Formula, Symmetry, Case, Theory, Remark, Result, measured
TiSnS4, C2/m, -, DFT (LDA), -, density of electronic states g(E) within roughly 0.2 eV on either side of the Fermi level 0.199 states/eV per atom, -
AuMg, -, "film, in (110) orientation,, thickness of about 9 Å, with substitution of the outermost Au by Cu", DFT-PBEsol, -, work function 3.8 eV, -
2H-SiC, P63mc, "(10-10) surface, 8.0 Å film, hydrogen-capped", DFT-PBEsol, -, IP 5.0 eV, -
InGa3Al4, Pm, -, DFT-PBEsol, -, enthalpy of formation 0.1 eV/atom, -
zinc metastannate, C2/m, -, DFT-PBE, -, enthalpy of formation -1.5 eV/atom, -
HfTiC2, R-3m, "(11-20) surface, 9.4 Å film", DFT-PBE, doubtful: it includes the strain energy of another functional's geometry, surface energy 3.6 J/m^2, -
beta-zirconium nitride bromide, -, -, DFT (LDA), -, mh* (harmonic average over directions) 0.810 m_e, -
In2Al3As4Sb, Cm, -, PET-OMAD-S (machine-learned potential), -, average volume per atom 26 A^3/atom, -
MgO, -, "(001) film, about 8 Å thick, with Te for the outermost O", DFT (LDA), -, density of electronic states g(E) within roughly 0.2 eV on either side of the Fermi level 0.304 states/eV per atom, -
HfNbCN, R3m, "neutral C vacancy, 28-atom cell, from the pure elements", MACE-MPA-0 (machine-learned potential), -, formation enthalpy 1.3 eV, -
RhAsI, P3m1, "2D form, 1L", DFT (r2SCAN), doubtful: it includes the strain energy of another functional's geometry, enthalpy of formation -0.2 eV/atom, -
C40 tantalum disilicide (0001), -, film thickness 10.9 Å, DFT-PBEsol, -, work function 4.2 eV, TaSi2 (P6222): work function = 4.71 eV (298 K)
WMoAl10, P312, "Ga substituting for Al (site 4 of 5), 1 in 30", DFT-PBEsol, -, density of electronic states g(E) within roughly 0.4 eV on either side of the Fermi level 0.199 states/eV per atom, -
InGaPSb (11-20), R3m, film thickness 8.5 Å, HSE06+D3(BJ), -, electron affinity (EA) 3.7 eV, -
MnP-type platinum silicide (010), -, film thickness 7.2 Å, r²SCAN+rVV10, -, density of electronic states g(E) within roughly 0.4 eV on either side of the Fermi level 0.372 states/eV per atom, -
Al2CS, R3m, "(11-20) surface, 6.9 Å film", r²SCAN+D3(BJ), doubtful: it includes the strain energy of another functional's geometry, surface energy 1.5 J/m^2, -
BeIBr, Ima2, -, PBE+D3(BJ), -, mean high-frequency relative permittivity 3.474; n∞ (orientational average) 1.864, -
Ag2Co2AlGaO6, Pmm2, -, DFT-PBE, not the ground state, magnetic moment 0.5 μ_B/atom, -
MnFe (110), P4/mmm, film thickness 8.6 Å, MACE-MPA-0 (machine-learned potential), -, surface energy 2.8 J/m^2, -
Ta2O5, Cmmm, "(010) surface, 13.0 Å film", DFT-PBEsol, -, average nearest-neighbour interatomic distance 1.931 Å; slab thickness d between the centres of the outermost atoms 11.01 Å; shortest interatomic contact 1.880 Å, -
Mg2SiO4, I41/amd, "Ga substituting for Si, 1 in 4", PBE0, -, calculated largest spacing between adjacent energy levels near the Fermi level 5.615 eV; calculated gap between the highest occupied and lowest unoccupied levels 0.000 eV; net magnetic moment of the simulation cell (spin only) 1 μB; highest spin moment of any atom 0.202 μB, "undoped Mg2SiO4 (forsterite, Pnma): band gap = 8.4 eV (single crystal)"
Ni6SiSe2 (100), I4mm, film thickness 5.3 Å, DFT-PBE, -, density of electronic states g(E) within roughly 0.2 eV on either side of the Fermi level 0.951 states/eV per atom, -
α-quartz SiO2, P3221, "(0001) surface, 9.1 Å film", PBE+D3(BJ), -, IP 8.4 eV, SiO2 (amorphous): ionisation energy = 9.4 eV
GaAl2PAs2 (100), I-4m2, film thickness 8.0 Å, RPBE, doubtful: it includes the strain energy of another functional's geometry, surface energy 0.6 J/m^2, -